DFT results

formula	space group	method	calculated smallest direct gap [eV]
Zn3Se2S	Pm, monoclinic	DD-r²SCANH	2.990